orthorhombic In₃Ga₄P₆As (Imm2)
functional: DFT (r2SCAN)
computed maximum bandgap in the neighbourhood of the Fermi energy: 1.226 eV
computed energy of the lowest unoccupied state relative to the highest occupied state: 1.226 eV

cubic Ti₇Al (Fm3̄m), neutral Al on the Ti site (Al_Ti) (next to 2 Al and 10 Ti), 32-site supercell, μ_Ti at the Ti-rich limit
functional: DFT (PBEsol)
defect formation enthalpy ΔHf: -0.19 eV